Compound	Symmetry	Case	Theory	Result
GeO₄Si	#65	+1.12% shear strain between [001] and [100]	MACE-MPA-0+D3(BJ) (machine-learned potential)	E_strained − E_unstrained 0.753 meV per atom; shearing stress 2.473 GPa
AsGe₂SbTe₅	#156	+0.75% biaxial strain in the (0001) plane	rev-vdW-DF2	E_strained − E_unstrained 0.814 meV per atom; half-trace of the in-plane stress tensor (compression negative) 0.607 GPa
BaS₂	#15	+6.75% shear strain between [100] and [010]	AM05	E_strained − E_unstrained 4.810 meV per atom; shearing stress 0.796 GPa
2H-S₂Sn	-	-2.4% biaxial strain in the (0001) plane	PBE+D3	E_strained − E_unstrained 13.48 meV per atom; half-trace of the in-plane stress tensor (compression negative) -3.860 GPa
Ba₂Cu₃LaO₇	#47	+2% uniaxial strain along [001]	DFT (PBEsol)	E_strained − E_unstrained 1.956 meV per atom
GeMgO₃	#155	+2.4% biaxial strain in the (0001) plane, other dimensions held	SevenNet-l3i5 (machine-learned potential)	E_strained − E_unstrained 14.56 meV per atom; half-trace of the in-plane stress tensor (compression negative) 9.182 GPa
I₂K₄O	#139	+2% biaxial strain in the (100) plane	DFT (PBE)	E_strained − E_unstrained 2.336 meV per atom; half-trace of the in-plane stress tensor (compression negative) 0.532 GPa
Mo₂Si₆W	#21	+3% biaxial strain in the (010) plane, other dimensions held	rSCAN	E_strained − E_unstrained 39.95 meV per atom; half-trace of the in-plane stress tensor (compression negative) 14.94 GPa